Calculated properties

formula  symmetry  system  theory  remark  result
Ge (germanium)  -  Bi_Ge-H_i associate, C_3v configuration in the 0 charge state, lattice constants fixed at measured values  DFT (PBEsol)  the cell may be too small  bond length H-Ge (at the defect, 64-site cell, one k-point) 1.604 Å
gas-phase reaction BBrF2 + HF → BF3 + HBr  -  -  PBE0-D3(BJ)//ωB97X-D3(BJ)  the same calculation in ωB97M-V missed its lab check on activation energies  activation enthalpy at 298 K (from separated reactants, singlet path) 28.9 kJ/mol
ordered Hf0.5Zr0.5O2  Pc  Sc_Hf-Y_Zr associate, chemically ordered alloy, most stable configuration at every charge state  r2SCAN meta-GGA  not checked against measurements  lowest principal value of the elastic dipole (positive if it expands the crystal) (charge 0) 7.5 eV; middle principal value of the elastic dipole (positive if it expands the crystal) (charge 0) 17.3 eV; highest principal value of the elastic dipole (positive if it expands the crystal) (charge 0) 19.9 eV
amorphous Ga-Zn oxide (Ga:Zn = 1:1)  -  O atom (neighbours Ga at 1.92 Å (which has 4 O), Ga at 1.94 Å (4 O), Ga at 2.02 Å (4 O), Zn at 2.05 Å (4 O); 3.96 Å from the defect) at an O vacancy (charge +2; the missing O was bonded to 2 Ga and 1 Zn; nearest metals Ga at 2.0 Å, Ga at 2.1 Å, Zn at 2.5 Å, Ga at 3.3 Å and Ga at 3.4 Å), 1 eV broadening, energy scale calibrated to ZnO's measured peak  r²SCAN with a full core hole  not checked against measurements; a learned potential made the glass  peak cross-section of the O K-edge absorption (1st of 2 peaks) 1.54 Mb; peak cross-section of the O K-edge absorption (2nd of 2 peaks) 0.94 Mb
ferroelectric orthorhombic hafnium oxide  -  Al_Hf-Sc_Hf associate, charge -1, spin 1/2, about C1 symmetry, nucleus: Hf with 7 O at 2.03 to 2.29 Å, 2.29 Å from the atom with the most spin  DD-PBE0 on HSE06 geometries  this charge is never the stable one; the electron may be partly the host's own  net spin on the atom (in its Voronoi cell) -0.006 electrons
Si-H bond of Si(SiH3)F2-H, a cluster model of Si, cleaved in water by HF with H3O⁺  -  3 more waters included explicitly, 1 mol dm⁻³ etchant with its components already associated, proceeds associatively  DLPNO-CCSD(T)/CBS//B3LYP-D4 plus ωB97M-V/SMD solvation  this method missed its lab check; in ωB97M-V/SMD it lies below a neighboring minimum, so is no barrier from that side  Gibbs energy of the first transition state relative to the separated reactants (Si-F forms and H transfer, 25 °C) 43.2 kJ/mol
Al3Ir  P63/mmc  isolated [2-1-10] wire in vacuum, 1.35 nm in diameter,, 40 atoms/cell, cell formula Al30Ir10  r2SCAN meta-GGA  this method missed its lab check on elements' work functions  work function 4.49 eV
oxygen diffusing through bulk tungsten  -  -  RPBE  the same calculation in r2SCAN missed its lab check  energy of the substitutional O above the most stable state of O there 0.18 eV; energy of the interstitial O above the most stable state of O there 0.00 eV
Al7BN8  Cm  Ba_B, ordered alloy  HSE06 hybrid DFT  this charge state isn't settled  distance from the Ba atom to its nearest neighbour, N (charge +2) 2.42 Å; displacement of the Ba atom from the lattice site (charge +2) 0.08 Å; distance from the Ba atom to its nearest neighbour, N (charge +1) 2.40 Å; displacement of the Ba atom from the lattice site (charge +1) 0.17 Å; distance from the Ba atom to its nearest neighbour, N (charge 0) 2.43 Å; displacement of the Ba atom from the lattice site (charge 0) 0.09 Å
indium zinc oxide (amorphous, 2 In per 1 Zn)  -  O atom (neighbours In at 2.09 Å (which has 5 O), In at 2.12 Å (5 O), In at 2.13 Å (6 O)), no defects, quench #1, broadening = 1 eV, energy calibrated to expt. ZnO peak  LAK with a full core hole on r²SCAN geometries  not checked against measurements; a learned potential made the glass  peak cross-section of the O K-edge absorption (1st of 2 peaks) 1.12 Mb; peak cross-section of the O K-edge absorption (2nd of 2 peaks) 0.65 Mb
H_i in a-In-Ga-Zn-O (In:Ga:Zn = 2:1:2)  -  model 2 (161 atoms/cell)  HISS + transition-state theory with r²SCAN prefactors  a learned potential made the glass; the activation energy is too high, to judge by measurements  log10 of the diffusivity's Arrhenius prefactor in cm²/s (charge +1, 100 to 400 °C) -0.4
P vacancy with added F near the interface of Al2O3 on In-terminated InP(001)  -  depth 2.0 Å in InP from interface 1, upper cation-terminated InP(001)/Al2O3 interface  r2SCAN meta-GGA  one site in one model; includes a wider rearrangement of the stack; not checked against measurements  binding energy (positive if bound) relative to interstitial F 9.1 Å into the InP (Fermi level at the VBM of InP) 1.86 eV
cubic yttrium oxide  Ia-3  Ca_Y-F_O associate, charge 0, on the Y site with 6 O at 2.28 Å, atom: O with 3 Y at 2.22 to 2.30 Å and 1 Ca at 2.35 Å, 2.3 Å from the defect  PBEsol ΔSCF on r²SCAN geometries  such values missed their lab check  core-level O 1s binding-energy shift (relative to the perfect crystal) -0.28 eV
exit-channel complex of the gas-phase PtF6 + In(CH3)3 → Pt(CH3)F5 + In(CH3)2F ligand exchange  -  triplet state  r²SCAN-D4//ωB97X-D3(BJ)  not checked against measurements; strong spin-orbit coupling is left out  enthalpy at 298 K relative to the separated reactants -468.8 kJ/mol
amorphous InGaZnO4 with 6.9 OH/nm²  -  band of the skeletal bend at C bonded to three C and N (mixed with the skeletal bend at SiH2 bonded to N and O; the 3rd highest in wavenumber of 3 such; one mode per cell) at the reacting site before the step O-SiH2(NHtBu)* + H2O → O-SiH2(OH)* + tBuNH2 (earlier: SiH2(NHtBu)2 binds at O-H and loses NHtBu as tBuNH2), cell covering 1.2 square nanometres  r²SCAN+rVV10  not checked against measurements; one small patch, and a learned potential made the glass  infrared intensity (per cell, field normal to the surface) 0.1 km/mol
regular Sn-Al bond with added 2 F near the interface of amorphous Al2O3 on SnO(001)  -  in the SnO, 0.7 Å away from interface 1  HSE06+D3(BJ)  one site in one model; not checked against measurements  passivation reaction energy (negative if exothermic) exchanging atoms with F2 molecules (Fermi level at mid-gap of SnO) -7.19 eV; passivation reaction energy (negative if exothermic) from 2 HF, releasing H2 (Fermi level at mid-gap of SnO) -1.38 eV
Ag (silver)  Fm-3m  free-standing (111) slab, 0.71 nm thick,, thickness: 3 atomic layers, adsorbate: Cl (ordered, top side only), coverage: 6.9 atoms/nm²  RPBE on rescaled r²SCAN geometries  -  density of states at the Fermi level (per atom of the conductor) 0.501 states/(eV atom)
clean Rh(111) surface  -  Br atom (bonded to Si) of intact adsorbed SiBr4, areal coverage of 1.01 per square nanometer  r²SCAN+rVV10  at best metastable, as a reacted form is lower  bond length Br-Si 2.20 Å; height above the adsorbate-free surface's top heavy atom 5.7 Å
clean α-Al2O3(0001)  -  O atom (in Cl2OW; bonded to W) of reacted WOCl4 (split into Cl2OW (on Al and O) and 2 × Cl (on Al)), areal coverage of 0.73 per square nanometer  r²SCAN+rVV10  other products may be lower  bond length O-W 1.68 Å; height above the adsorbate-free surface's top heavy atom 2.4 Å
reaction 3/4 Pt(s) + H2O2(g) → 1/4 Pt3O4(s) + H2O(g)  -  -  RPBE//rev-vdW-DF2  not checked against measurements  electronic reaction energy -1.64 eV; reaction free energy with each gas at 1 bar (200 °C) -1.53 eV; reaction free energy with each gas at 1 bar (300 °C) -1.51 eV; reaction free energy with each gas at 1 bar (400 °C) -1.48 eV
bare Co(0001)  -  ordered monolayer of the sulfonic acid C6H6O3S (R-SO3H → RSO3* + ½ H2, R = phenyl), 4.76 molecules per nm², 2 per cell  rev-vdW-DF2  this kind of calculation missed its lab check  monolayer thickness (from the uncoated surface's top atom to the molecules', not counting H) 7.0 Å
m-zirconia  -  Ta_Zr-H_i associate, charge -1, spin 1/2, about C1 symmetry, nucleus: O with 2 Zr at 2.03 to 2.16 Å and 1 Ta at 2.07 Å, 2.07 Å from the atom with the most spin  HSE06 hybrid DFT  -  principal ¹⁷O hyperfine value (smallest in size) 0.93 MHz; principal ¹⁷O hyperfine value (middle in size) 7.90 MHz; principal ¹⁷O hyperfine value (largest in size) 8.85 MHz; core-polarization part of the isotropic ¹⁷O hyperfine coupling -0.10 MHz
AlN (aluminum nitride)  -  Be_Al-Li_Al associate, charge state -1, total spin 1, approximate point group C1  HSE06 hybrid DFT  -  net spin on all the Al atoms 0.01 electrons; net spin on all the Be atoms -0.01 electrons; net spin on all the Li atoms 0.07 electrons; net spin on all the N atoms 1.93 electrons
diffusion of the pair of substitutional Mo and a vacancy on Al sites along the Σ5 (310)[001] symmetric tilt grain boundary in CsCl-type IrAl  -  -  DFT (PBEsol)  not checked against measurements; not relaxed in its magnetic state  migration barrier (along [001]) 2.14 eV; migration barrier in the easiest direction minus the bulk's -1.61 eV; migration barrier in the easiest direction minus the bulk's, plus the segregation energy -3.16 eV